DFT results

Crystal; Symmetry; System; Functional; Remark; Result
trigonal ordered MoS1.25Se0.75; P3m1, trigonal; +2.4% biaxial strain in the (0001) plane, other dimensions held; PBE+D3(BJ); doubtful: the gap is so narrow that the bands may be inverted; orientationally averaged effective hole mass (harmonic average) 0.802 m_0
ZrBr4; P2/c; -; LDA; doubtful; orientationally averaged effective hole mass (harmonic average) 1.160 m_0
ScInO3; R-3; -; r2SCAN; -; orientationally averaged effective hole mass (harmonic average) 2.298 m_0
orthorhombic GeF2; P2_12_12_1, orthorhombic; -; GLLB-SC; -; orientationally averaged effective hole mass (harmonic average) 1.977 m_0
monoclinic GaB5N3Sb3; C2, monoclinic; at 3 GPa; PBE+D3(BJ); doubtful: the gap is so narrow that the bands may be inverted; orientationally averaged effective hole mass (harmonic average) 0.126 m_0
orthorhombic InGaAl2Sb4; Pmm2, orthorhombic; at 1 GPa; PBEsol; -; orientationally averaged effective hole mass (harmonic average) 0.101 m_0
rhombohedral ScGa2AlO6; R3, rhombohedral; -; r2SCAN; doubtful; orientationally averaged effective hole mass (harmonic average) 2.344 m_0
rhombohedral HfSiC2; R3m, rhombohedral; +1% uniaxial strain along [1-100]; r2SCAN; -; orientationally averaged effective hole mass (harmonic average) 1.048 m_0
tetragonal LaOCl; P4/nmm; +4.5% biaxial strain in the (100) plane, other dimensions held; LAK; doubtful; orientationally averaged effective hole mass (harmonic average) 1.425 m_0
Ge5Si11; Pm; +0.5% biaxial strain in the (001) plane; r2SCAN; -; "orientationally averaged effective hole mass (harmonic average) 0.175 m_0; energy relative to the unstrained structure 0.659 meV per atom; avg. in-plane stress (+ = tension) 1.097 GPa"
β-NaS; -; +2% biaxial strain in the (0001) plane; PBEsol; doubtful; orientationally averaged effective hole mass (harmonic average) 0.929 m_0
monoclinic Ta3VO10; Pm, monoclinic; +3% biaxial strain in the (001) plane, other dimensions held; r2SCAN; doubtful; orientationally averaged effective hole mass (harmonic average) 2.895 m_0